The Bi 4f7/2 core level of Bi2Si3O9 (P6_3/m, No. 176) was studied in hybrid DFT (HSE06), where its binding energy with respect to the top of the valence band equals 155.64 eV.
The W 4f core level of Y2WO6 (P2/c) (reference: tungsten, in space group 229) was studied in DFT (r2SCAN), where its binding energy with respect to the top of the valence band equals 33.04 eV, its XPS chemical shift equals 1.64 eV, its initial-state contribution to the core-level shift equals 0.14 eV and its BE shift due to core-hole screening equals 1.50 eV.
Within hybrid DFT (HSE06), the S 2p3/2 core level of Fe2CsS3 (Cmcm, No. 63) is found to have a binding energy with respect to the top of the valence band of 160.12 eV.
Within DFT (r2SCAN), the Ge 3d core level of alpha-GeSe (reference: germanium, in space group 227) is found to have a binding energy with respect to the top of the valence band of 29.80 eV, a XPS chemical shift of 0.44 eV, an initial-state contribution to the core-level shift of 0.07 eV and a BE shift due to core-hole screening of 0.37 eV.
The Zr 3d5/2 core level of pyrochlore Zr2La2O7 was studied in hybrid DFT (HSE06), where its binding energy with respect to the top of the valence band equals 177.52 eV.
The O 1s core level of Al2BaO4 (P6_322, No. 182) was studied in hybrid DFT (HSE06), where its binding energy with respect to the top of the valence band equals 526.79 eV.
Within DFT (r2SCAN), the Ge 3d core level of SrGe4O9 (P321, No. 150) (reference: germanium, in space group 227) is found to have a binding energy with respect to the top of the valence band of 28.53 eV, a XPS chemical shift of -0.83 eV, an initial-state contribution to the core-level shift of -2.06 eV and a BE shift due to core-hole screening of 1.23 eV.
Within hybrid DFT (HSE06), the Mg 2p3/2 core level of Ag2MgSnS4 (I-4) is found to have a binding energy with respect to the top of the valence band of 49.22 eV.
Within hybrid DFT (HSE06), the Bi 4f7/2 core level of Bi2O2Te (I4/mmm, No. 139) is found to have a binding energy with respect to the top of the valence band of 157.12 eV.
Within hybrid DFT (HSE06), the Cs 3d5/2 core level of NbAgCs2Se4 (Fddd, No. 70) is found to have a binding energy with respect to the top of the valence band of 719.78 eV.
The N 1s core level of InAl7N8 (Cm) (reference: TiN, in space group 225) was studied in DFT (r2SCAN), where its binding energy with respect to the top of the valence band equals 394.92 eV, its XPS chemical shift equals -2.25 eV, its initial-state contribution to the core-level shift equals -3.65 eV and its BE shift due to core-hole screening equals 1.39 eV.
Within hybrid DFT (HSE06), the Si 2p3/2 core level of SiS2 (P2_1/c, No. 14) is found to have a binding energy with respect to the top of the valence band of 99.72 eV.
The S 2p3/2 core level of SnCu2BaS4 (P3_121, No. 152) was studied in hybrid DFT (HSE06), where its binding energy with respect to the top of the valence band equals 160.94 eV.
The La 3d5/2 core level of IrNiLaO6 (P312, No. 149) was studied in r²SCAN+U, where its binding energy with respect to the top of the valence band equals 829.45 eV.
Within DFT (r2SCAN), the O 1s core level of rutile SnO2 (reference: IrO2, in space group 136) is found to have a binding energy with respect to the top of the valence band of 528.53 eV, a XPS chemical shift of -1.47 eV, an initial-state contribution to the core-level shift of -3.13 eV and a BE shift due to core-hole screening of 1.66 eV.
The Al 2p3/2 core level of BaAl4O7 (Pnma) was studied in hybrid DFT (HSE06), where its binding energy with respect to the top of the valence band equals 70.46 eV.